First-principles data

crystal	symmetry	case	functional	remark	result
cubic aluminum	#225	Fe impurity	PBEsol on r2SCAN geometries	the same calculation in r2SCAN missed its lab check on differences between solutes	equilibrium activation enthalpy of vacancy-assisted diffusion, with its most stable site as the zero of energy 2.05 eV
gas-phase dissociative electron attachment e⁻ + Te(NH2)(OtBu) → Te(NH2)⁻ + OtBu	-	-	PBE0-D3(BJ)//ωB97X-D3(BJ)	not checked against measurements	thermochemical threshold Eth(0 K) 0.75 eV
amorphous In-Ga-Zn-O (In:Ga:Zn = 2:1:3)	-	O atom (bonded to 1 In and 2 Zn; 3.57 Å from the defect) at an O vacancy holding one H (charge -1; as H on metal; the missing O was bonded to 2 In and 2 Zn; nearest metals Zn at 1.5 Å, In at 1.7 Å, Zn at 2.1 Å, In at 2.5 Å and In at 3.5 Å)	r2SCAN meta-GGA	not checked against measurements; a learned potential made the glass; it may ionize in a larger cell; metals trap two of the electrons, and in HSE06 such forms are almost never as stable as charge +1; without the cell's charged background, about 0.2 eV higher per unit of positive charge; with the core hole its sign may differ	initial-state chemical shift of the O 1s binding energy from its mean in the defect-free film -0.73 eV; initial-state contribution to the O 1s binding energy shift, referenced to the same atom with no defect present -0.07 eV
gaseous SeMe(NCO)	-	name: (isocyanato)(methyl)selenium	G0W0@ωB97X-D3(BJ)//ωB97X-D3(BJ)	not checked against measurements	ionisation energy of occupied level 10, counted from the highest, degenerate levels grouped 21.7 eV; ionisation energy of occupied level 11, counted from the highest, degenerate levels grouped 24.7 eV; ionisation energy of occupied level 12, counted from the highest, degenerate levels grouped 29.2 eV; ionisation energy of occupied level 13, counted from the highest, degenerate levels grouped 33.9 eV
bare GaN (10-10) substrate	-	surface Ga atom (bonded to 3 N, and to 2 F of the adsorbate; level with the adsorbate-free surface's top heavy atom) beside intact adsorbed MoF6, surface concentration Γ = 1.01 nm⁻²	r2SCAN ΔSCF on r2SCAN+rVV10 geometries	its lab check passed, but had no case like this	ΔBE(Ga 2p3/2) vs. the substrate peak 1.25 eV; Ga 2p3/2 BE shift from the substrate line (initial-state part only) 0.85 eV; ΔBE_final(Ga 2p3/2) vs. substrate peak 0.40 eV
hydroxylated monoclinic HfO2(-111), with 2.3 terminal OH and 2.3 bridging OH per nm²	-	reaction O-BCl2* + H2O → O-BCl(OH)* + HCl (co-reactant's ligand exchange; following O-H* + BCl3 → O-BCl2* + HCl; the grafted B is bonded to two O of the surface), A_cell = 1.31 nm²	HSE06-D3(BJ)//r2SCAN+rVV10	r2SCAN+rVV10 missed its lab check on barriers; other bonds change too; the barrier may be largely the molecule's release from another site; the reference surface relaxed to a lower form	reverse energy barrier from the product state before desorption 0.65 eV
an extra Ir atom in amorphous Si2N2O	-	charge 0, mean over cells	HSE06 on r2SCAN geometries	not checked against measurements; a learned potential made the glass; the guest binds to a flaw of the glass in some cells	effective migration barrier over 10 Å, measured from the lowest site 3.59 eV
aqueous cleavage of the Ti-N bond of Ti(OOH)(OH)2-NHTi(OH)3 (a cluster model of titanium nitride in peroxide) by acid hydrolysis with H3O⁺	-	explicit solvation by 3 extra waters, 1 molar etchant, hydrolytic mechanism	r2SCAN-D4/SMD//B3LYP-D4	this method missed its lab check; the change with temperature is unreliable; the metal has fewer neighbors than in many solids, so may react far more easily than its film; the metal may hold too few waters; ωB97M-V's barriers on metals are below measured ones; forms with a further bridge, which can be much lower, were left out	log10 of the Eyring rate constant per bond (s⁻¹) at 80 °C and 1 M etchant 10.3; log10 of the Eyring rate constant per bond (s⁻¹) at 160 °C and 1 M etchant 10.6
m-zirconium oxide	-	Ga–vacancy defect pair (Ga_Zr–Vac_O), charge -2, spin 1/2, on the O site with 3 Zr at a mean 2.09 Å, about C1 symmetry, nucleus: O with 3 Zr at 2.04 to 2.18 Å, 3.82 Å from the atom with the most spin	DD-PBE0 on HSE06 geometries	-	¹⁷O isotropic hyperfine coupling constant -6.16 MHz; electron–nuclear dipolar coupling constant T for ¹⁷O (A∥ = A_iso + 2T) -0.77 MHz; ¹⁷O quadrupole coupling constant 0.97 MHz; Voronoi spin population of the atom 0.015 electrons
In-Ga-O in the amorphous phase (In:Ga at. ratio 1:5)	-	O atom (bonded to 3 Ga at 1.88 to 1.94 Å), melt-quench model no. 7, without defects	r2SCAN with semicore states	such values missed their lab check; a learned potential made the glass	¹⁷O quadrupolar coupling constant C_Q 4.87 MHz
W substituting for Ru at the coincidence interface of RuAl(110) with N-terminated TiN(111)	-	substituting on the most compressed Ru site, one solute atom per 1.64 nm², matched at 13:21 surface cells, rotated by 11.3°, TiN strained by 1.7% and -1.2%	r2SCAN meta-GGA	not checked against measurements; an idealized interface, with no sites tried inside the TiN	solute segregation energy, referenced to a substitutional site in bulk RuAl (negative values favour segregation) -0.74 eV
isolated Bi adatom on Ru(10-10)	-	-	transition-state theory on r2SCAN+rVV10 with PBEsol's prefactor	this method missed its lab check on barriers; the slab's magnetism may be an artefact	single-path hopping rate in the second most favourable direction at 25 °C 8.9e-08 s⁻¹; single-path hopping rate in the second most favourable direction at 100 °C 0.00064 s⁻¹; single-path hopping rate in the second most favourable direction at 250 °C 16 s⁻¹; single-path hopping rate in the second most favourable direction at 400 °C 4400 s⁻¹
gaseous PtCl(CO)	-	name: carbonylchloroplatinum	binary-encounter-Bethe (BEB) theory on G0W0 levels//ωB97X-D3(BJ)	not checked against measurements	σ_ion (total, electron impact, 100 eV) 12.6 Å²; σ_ion (total, electron impact, 200 eV) 10.2 Å²; σ_ion (total, electron impact, 500 eV) 6.14 Å²; σ_ion (total, electron impact, 1000 eV) 3.75 Å²
Si0.5Ge0.5(100), with OH on each dimer's Si and H on its Ge, on alternate sides of the row	-	etch step (*GeH)(*Si)2Si(OH) + HF(g) + H2O(g) → (*Si)2SiF(OH) + *GeH2 + H2O(g) (HF breaking the Si-Ge dimer bond, with H2O as the proton's relay), at the Si that starts bonded to O at 1.66, Si at 2.35, Si at 2.36 and Ge at 2.47 Å, whose 2.47 Å bond breaks, 1.22 nm² cell	HSE06-D3(BJ)//r2SCAN+rVV10 with a ωB97M-V cluster correction	not checked against measurements; one random arrangement of the alloy	simultaneous adsorption energy of both reactant molecules (below zero when bound) -1.13 eV; relative energy of the separated products (separated reactants = 0) -1.57 eV; adsorbed product complex energy with respect to the isolated reactants -1.86 eV; desorption energy E_des of the volatile product 0.29 eV
a shorted capacitor of tetragonal (P42/nmc) ZrO2 (100) between RuAl(110) electrodes	-	8 cation planes thick, clamped to the polar phase's lattice, pseudocubic indices, fourfold axis in the plane along the polar phase's long axis, CsCl-type RuAl strained to fit the film, abrupt single-domain model	LDA on r2SCAN+rVV10 geometries	the same calculation in HSE06 missed its lab check	interfacial EC − EF (top and bottom average) 0.85 eV; two-interface average hole barrier Φh 3.14 eV
polar-face SiO2/4H-SiC interface with a C adatom dangling bond over a second-layer C, backed by three Si	-	0.5 Å into the amorphous SiO2 from interface 1, the Si face, (0001), of 4H-SiC against SiO2, total charge 0, reaction: among the atoms of C• + H2O, a step that breaks Si-C and O-H and forms C-H	LC-ωPBE	one path at one site in one model; a more direct path may be much lower; the start is hardly a minimum; not checked against measurements	forward energy barrier 0.02 eV
amorphous InGaZnO4 surface at a coverage of 6.9 OH per nm²	-	O atom (in C6H17HfN2O; bonded to H and Hf) of the adsorbed product of the step O-Hf(NEtMe)3* + H2O → O-Hf(NEtMe)2(OH)* + HNEtMe (earlier: Hf(NEtMe)4 binds at O-H and loses NEtMe as HNEtMe), surface concentration Γ = 0.86 nm⁻²	r2SCAN ΔSCF on r2SCAN+rVV10 geometries	its lab check passed, but had no case like this; one small patch, and a learned potential made the glass; the surface is metastable, as it has a lower form; the product may have lower forms	O 1s BE (vs. E_vac of the adsorbate-free surface, one-point calibration to experiment) 535.91 eV; ΔBE(O 1s) vs. the substrate peak 1.37 eV; O 1s BE shift from the substrate line (initial-state part only) -0.10 eV; ΔBE_final(O 1s) vs. substrate peak 1.47 eV
hydrolysis of the Ge–O bond of Ge(OH)3-OSiH3 (a cluster model of SiGe oxide) in aqueous solution	-	model with 6 extra explicit waters, reacting associatively in pure water	LC-ωPBE-D3(BJ)/SMD//B3LYP-D4	this method missed its lab check; the change with temperature is unreliable	per-bond log10 TST rate (rate in s⁻¹) in water alone at T = 80 °C 4.1; per-bond log10 TST rate (rate in s⁻¹) in water alone at T = 160 °C 3.6
alpha-aluminium oxide	-	C–Ca defect pair (C_O–Ca_Al), charge -1, spin 1, about C1 symmetry, nucleus: Al with 5 O at 1.85 to 1.98 Å and 1 C at 2.08 Å, 2.08 Å from the atom with the most spin	HSE06 hybrid DFT	the isotropic part lacks core polarization	a_iso(²⁷Al) 36.7 MHz; b(²⁷Al) = (A∥ − A_iso)/2 6.09 MHz
gaseous RuH(chd)Br(CO)2	-	chd: 1,3-cyclohexadiene	ωB97X-D3(BJ)	-	magnitude of the dipole moment 5.53 D
clean iridium (111) surface	-	ordered monolayer of C6H6O (R-OH → RO* + ½ H2, R = phenyl), molecular coverage 5.24 nm⁻², 2 per periodic cell	BEEF-vdW on rev-vdW-DF2 geometries	not checked against measurements; a thicker slab probably binds a little more strongly	average reaction energy per adsorbate (uncoated surface and gas as reference, negative = favourable) 0.37 eV
aluminum nitride	-	Mg–Zn defect pair (Mg_Al–Zn_Al), charge -1, spin 1/2, about Cs symmetry, nucleus: Mg with 4 N at 2.00 to 2.07 Å, part of the defect, 2.05 Å from the atom with the most spin	HSE06 hybrid DFT	-	²⁵Mg nuclear quadrupole coupling constant 7.57 MHz; η 0.80; Voronoi spin population of the atom 0.007 electrons; PAW-sphere s spin population of the atom -0.002 electrons; p-orbital spin population in the atom's PAW sphere 0.002 electrons; atomic d spin population ρd (PAW sphere) 0.003 electrons
CHCHNH2(ads) on the mixed Ni–Si termination of NiSi(010) (unit cell edges b < a < c)	-	-	optB88-vdW//rev-vdW-DF2	the same calculation in rev-vdW-DF2 missed its lab check	E_f [CH4(g)/NH3(g)/H2(g) reference] 1.47 eV
arsenic-doped β-Ga2O3 (C2/m) at a doping level of 6.3×10²⁰ cm⁻³ (1.67% of the gallium sites)	-	dopants: neutral and periodic, site neighbors: 6 O, lattice: undoped r2SCAN, site symmetry: m, SOC: off	TASK on r2SCAN geometries	not checked against measurements; another form is close in energy, and other methods may prefer it; one dopant per cell can't show mixed charge states	number of free carriers per dopant atom in the host bands 0.00
excess fluorine atom in a-Al60Ti40	-	average over simulation cells, zero-point energy not included	r2SCAN meta-GGA	not checked against measurements; the chain of hops may not join up in DFT; for H in metallic glasses such barriers are mostly above the measured ones; a learned potential made the glass	permeation activation energy EP per atom with respect to F2 gas -2.21 eV; diffusion activation energy ED 1.55 eV
zinc-blende boron nitride	-	C–S defect pair (C_N–S_N), charge 0, Cs symmetry, atom: the defect's C, with 4 B as neighbours	r2SCAN meta-GGA	-	highest local vibrational mode (LVM) frequency with only this atom allowed to move 1035 cm⁻¹; second-highest vibrational wavenumber from the single-atom partial Hessian (all other atoms frozen) 1003 cm⁻¹; ν̃_E (softest axis, all other atoms fixed) 996 cm⁻¹
Br-covered Si(111) at 2.6 Br atoms/nm², starting from the clean (2×2) reconstruction with adatoms and rest atoms	-	reaction Br(g) → Br(surface), 1.53 nm² slab cell	RPBE//r2SCAN+rVV10	r2SCAN+rVV10 missed its lab check on metals	mean energy change of the reaction on going from zero to this coverage -3.08 eV
the gas-phase abstraction Ni(dmap)2 + CH3 → Ni(CH3N(CH3)CHCH(CH3)O)(dmap) + CH4	-	dmap: 1-dimethylamino-2-propoxide	transition-state theory with Eckart tunneling on PW6B95-D3(BJ)//ωB97X-D3(BJ)	not checked against measurements	decadic logarithm of the reaction rate constant in cm³ per molecule per second at 100 °C in the high-pressure limit -17.1; decadic logarithm of the reaction rate constant in cm³ per molecule per second at 200 °C in the high-pressure limit -16.4; decadic logarithm of the reaction rate constant in cm³ per molecule per second at 300 °C in the high-pressure limit -15.8; decadic logarithm of the reaction rate constant in cm³ per molecule per second at 400 °C in the high-pressure limit -15.3
cubic boron arsenide	-	C–Si defect pair (C_As–Si_B), charge 0, C3v symmetry, local vibrational mode: the highest of 9	r2SCAN meta-GGA	-	¹²C→¹³C isotope shift of the harmonic frequency for the defect's C atom -20.7 cm⁻¹; Δω_harm (²⁸Si→³⁰Si at defect Si) -1.9 cm⁻¹
all-amorphous ZrO2-on-Al2O3 stack	-	O atom (bonded to 3 Zr at 2.12 to 2.26 Å; 4.5 Å from the defect's centre; 3.6 Å into the amorphous ZrO2 from the other interface) at an O vacancy (charge +2; 4.1 Å into the amorphous ZrO2 from the interface) in a stack	HSE06 ΔSCF	atoms' shifts narrowly missed their lab check; one small model of the interface; includes a wider rearrangement of the stack	O 1s binding energy shift relative to the average inside the defect-free amorphous ZrO2 0.07 eV
shorted Hf0.5Zr0.5O2 FeCAP (Pca21 phase, (001) orientation) with TiC(110) on both sides	-	8 cation planes thick, ordered alloy, rock-salt TiC strained to fit the film, single domain, polarization counted from cubic fluorite, at the interface that the polarization points toward	r2SCAN+rVV10	not checked against measurements; an electrode reconstructed; an interface reacted; the film reconstructed here	N_contacts/A for Zr(film)–C(electrode) 5.0 per nm²; shortest distance from a film zirconium atom to an electrode carbon atom 2.23 angstrom; average Zr–C contact length (Zr in the film, C in the electrode) 2.29 angstrom; N_contacts/A for Hf(film)–Ti(electrode) 13.9 per nm²; shortest distance from a film hafnium atom to an electrode titanium atom 2.86 angstrom; average Hf–Ti contact length (Hf in the film, Ti in the electrode) 3.22 angstrom
initially bare α-quartz SiO2(0001), closed by siloxane bridges, after adsorbing 3.5 HCl per nm²	-	1.44 nm² cell	RPBE//r2SCAN+rVV10	a rebuilt layer, which a real surface needn't reach	change in the vacuum level from the unmodified surface, with potentials aligned deep in the slab -0.52 eV